DFT results

rev-vdW-DF2 run on SiO2(101) (α-cristobalite, 4.9 single silanols/nm²), band of the O-H stretch of weakly hydrogen-bonded OH bonded to Si (2 modes per cell) at the reacting site before the step O-HfCl3* + N2H4 → O-HfCl2(NHNH2)* + HCl (earlier: HfCl4 binds at O-H and loses Cl as HCl), 1.6 nm² surface cell (remark: such values missed their lab check in r2SCAN+rVV10) finished: intensity-weighted harmonic frequency ΣI_iω_i/ΣI_i = 3644 cm^-1
r2SCAN+rVV10 run on β-Si3N4(0001) with 6.0 NH2 and 6.0 NH per nm², band of the antisymmetric deformation of CH3 bonded to C (mixed with the scissor of CH2 bonded to C and N; 2 modes per cell) at the reacting site after the step N-Hf(NH2)(NEtMe)2* + NH3 → N-Hf(NH2)2(NEtMe)* + HNEtMe (earlier: Hf(NEtMe)4 binds at N-H and loses NEtMe as HNEtMe, then NH3 replaces the grafted group's NEtMe with NH2, releasing HNEtMe), 1.5 nm² cell (remark: such values missed their lab check in r2SCAN+rVV10; the product may have lower forms) finished: intensity-weighted harmonic frequency ΣI_iω_i/ΣI_i = 1484 cm^-1, ω_harm (D in place of H) = 1075 cm^-1
rev-vdW-DF2 run on Si(100)-(2×1), with one H on each dimer atom, band of the skeletal bend at CH bonded to two C (the higher in wavenumber of 2 such; one mode per cell) at the reacting site after the step Si-H* + CoCp2 → Si-C5H5* + CoH(C5H5), 1.2 nm² cell (remark: the product may have lower forms) finished: harmonic wavenumber = 807 cm^-1